First-principles data

Task: estimate the AM05 result for KSeAsS (Cc).
Answer: hole effective mass mh* harmonically averaged over directions 1.499 mₑ

Q: What does r2SCAN+D3(BJ) give for Cs2Na2OI2 (I4/mmm) (remark: doubtful)?
A: The hole effective mass mh* harmonically averaged over directions is 2.153 mₑ.

Task: estimate the vdW-DF2 result for Au2AsPSe8 (C2) (remark: doubtful).
Answer: hole effective mass mh* harmonically averaged over directions 0.588 mₑ

Q: What does r2SCAN meta-GGA give for AgRhS2 (R-3m)?
A: The hole effective mass mh* harmonically averaged over directions is 0.924 mₑ.

Task: estimate the DFT (PBEsol) result for ordered MgTe0.75S0.25 (P-43m) (remark: doubtful).
Answer: hole effective mass mh* harmonically averaged over directions 0.610 mₑ

Q: What does PBEsol+SOC give for GdOH (P4/nmm) (remark: doubtful)?
A: The hole effective mass mh* harmonically averaged over directions is 0.841 mₑ.

Q: What does SCAN+rVV10 give for Cd6TeSe5 (Cm)?
A: The hole effective mass mh* harmonically averaged over directions is 0.236 mₑ.

Task: estimate the r2SCAN meta-GGA result for Rb4AuBr3 (Cmmm) (remark: doubtful).
Answer: hole effective mass mh* harmonically averaged over directions 3.542 mₑ

Q: What does SG4 give for lithium zirconium chloride (R-3)?
A: The hole effective mass mh* harmonically averaged over directions is 1.827 mₑ.

Q: What does TASK give for Cd2SnSeS3 (Cm)?
A: The hole effective mass mh* harmonically averaged over directions is 0.857 mₑ.

Task: estimate the rMGGAC result for Mg2PbS3 (P-3m1).
Answer: hole effective mass mh* harmonically averaged over directions 0.469 mₑ

Task: estimate the vdW-DF2 result for KGaSiS4 (I-4).
Answer: hole effective mass mh* harmonically averaged over directions 1.945 mₑ, isotropic shear modulus μ (Hill approximation) 14.90 GPa, Young's modulus (Voigt–Reuss–Hill average) 37.50 GPa, elastic stiffness constant C11 51.35 GPa and elastic stiffness constant C12 16.29 GPa